Simulation summary

At the r²SCAN+rVV10 level, the HfSe₂(0001) (P-3m1)/MgAl₂Se₄(0001) (R-3m) interface shows a work of separation of 0.27 J/m2, a closest atomic contact across the interface of 3.88 Å and an interface dipole of 0.04 eV.
At the r²SCAN+rVV10 level, Pbcn MgTe2O5(010) on P63/m LaBr3(10-11) shows a work of separation of 0.47 J/m2, a closest atomic contact across the interface of 2.35 Å and an interface dipole of -0.57 eV.
According to r²SCAN+rVV10, the B-ended HfB₂(0001) (aluminium diboride type)–Tl(0001) interface has a work of separation of 1.99 J/m2, a W_adh (upper limit 2 × metal surface energy) of 0.94 J/m2, a contact angle of 0 degrees and an interface spacing of 2.40 Å.
According to r²SCAN+rVV10, P-3m1 Ni2In3(0001) on I4/m Hf5Te4(110) has a work of separation of 1.03 J/m2, a closest atomic contact across the interface of 2.85 Å and a Φ(Ni₂In₃) − Φ(Hf₅Te₄) of 0.86 eV.
According to r²SCAN+rVV10, the TlBiS₂(0001) (R-3m)/MnTe(0001) (P6₃/mmc) interface has a work of separation of 0.42 J/m2, a closest atomic contact across the interface of 3.76 Å and an interface dipole of -0.90 eV.
At the r²SCAN+rVV10 level, the CaO(001) (rock salt type)–Fe(110) interface (remark: this method failed a lab check: a work of adhesion's change between two substrates) shows a work of separation of 1.00 J/m2, a W_adh (upper limit 2 × metal surface energy) of 1.00 J/m2 and a contact angle of 130 degrees. In the lab, Fe on CaO shows a work of adhesion of 0.806 J/m² (liquid metal, in Ar, sessile drop contact angle).
At the r²SCAN+rVV10 level, the Pt₂Si(101) (I4/mmm)/Ti₅Al₂C₃(0001) (R-3m) interface shows a work of separation of 4.32 J/m2, a closest atomic contact across the interface of 2.46 Å and a Φ(Pt₂Si) − Φ(Ti₅Al₂C₃) of 0.23 eV.
At the r²SCAN+rVV10 level, the GeSe(001) (Pnma)/AlNbO₄(20-1) (C2/m) interface shows a work of separation of 0.44 J/m2, a closest atomic contact across the interface of 2.06 Å and an interface dipole of 0.35 eV.